Simulation summary

compound  space group  system  functional  remark  result
BiIn3Se6  P21/m  -  GGA-PBEsol  without LO-TO splitting  highest zone-center phonon frequency 215 cm⁻¹
Li2TiTeO6  R3, #146  -  GGA-PBEsol  doubtful  mean electron effective mass 1.09 electron masses
CrRh2Te4  C2/m, #12  -  HISS  -  net magnetic moment 0.6 μB per atom
MnIn2GeO6  R3  Sb substituting for Mn, 1 in 4  r²SCAN  -  substitution energy 4.3 eV
Fe5Ga  Cmmm, #65  (100)-oriented surface, slab thickness = 5.9 Å  HSE  -  computed band gap 0.0 eV
Ca2CuFeO3S  P4/nmm  (100) surface, 7.5 Å film  GGA-PBEsol  -  net magnetic moment 0.5 μB per atom
Ni2SeS3  P-3m1, #164  nanosheet, N = 2 layers  LDA  -  computed band gap 0.0 eV
Sr2MgZn  -  (110) film, about 8 Å thick  v2-sregTM  -  work function 3.0 eV
Cr5Rh  P4/mmm  Mn substituting for Cr (13-fold site), 1 in 20  r²SCAN  doubtful  lattice constant a 2.977 Å; lattice constant c 9.006 Å; mean distance from the doped site to its 13 nearest neighbours 2.744 Å; change in volume per atom 0.587 %
Cd5PbS6  C2/m, #12  -  GGA-PBEsol  -  hole mass (harmonic mean over directions) 0.451 m_e; shear modulus (Hill average) 34.13 GPa; Young's modulus (Hill average) 89.33 GPa; highest zone-centre vibration of the computed cell 271.8 cm⁻¹; energy of mixing from PbS and CdS in the Fm-3m structure -2.390 meV/atom; Poisson's ratio (Hill average) 0.309
Ba3Cu2O5  Immm, #71  -  HSE  doubtful: it includes the strain energy of another functional's geometry  formation energy -1.8 eV per atom
Cs2AuMnBr6  I4/mmm  (100) surface, 15.4 Å film  HSE  -  ionization potential 7.0 eV
Cs2OsO2Cl4  I4/mmm, #139  -  MACE-MPA-0 (machine-learned potential)  -  volume 32 Å³ per atom
AuPS2  Pm, #6  -  r²SCAN  doubtful: it includes the strain energy of another functional's geometry  formation energy -0.2 eV per atom
LaCu4In  F-43m  Ba substituting for La, 1 in 4  HSE  doubtful: it includes the strain energy of another functional's geometry  substitution energy 1.7 eV
Ca2MgAg3  P-3m1, #164  (10-10)-oriented surface, slab thickness = 4.3 Å  vdW-DF2  -  density of states within about 0.2 eV of the Fermi level 0.423 states/eV per atom
MgFeF4  C2/c, #15  O_F (next to 1 Fe and 2 Mg), 1 out of 16  mTASK  -  net spin moment of the cell 17 μB; largest spin moment on one atom 4.103 μB
MoNi5  P-62m, #189  vanadium replacing Mo, 1 out of 6  r²SCAN+SOC  -  density of states within about 0.4 eV of the Fermi level 1.094 states/eV per atom
La3Si2C2  I4/mmm, #139  (100)-oriented surface, slab thickness = 3.8 Å  HSE  doubtful: it includes the strain energy of another functional's geometry  surface energy 1.0 J/m²
In2SnBr2I2  P-1  neutral Br-on-I antisite, 35-atom cell  HISS  -  computed widest gap near the Fermi level 1.901 eV; computed gap between filled and empty levels 1.901 eV
BaSrO2  Cmmm  -  HSE  -  computed band gap 3.2 eV
PdIn2  Fm-3m, #225  (111)-oriented surface, slab thickness = 7.3 Å  TM  doubtful  work function 4.1 eV
MgZnSe2  Pmc21, #26  (010)-oriented surface, slab thickness = 14.2 Å  HSE  -  mean distance to the nearest neighbour 2.484 Å; distance between the film's outermost nuclei 12.26 Å; shortest distance between two atoms 2.459 Å
Sc2NbVO8  Amm2, #38  -  PBEsol+DMFT  -  computed band gap 4.0 eV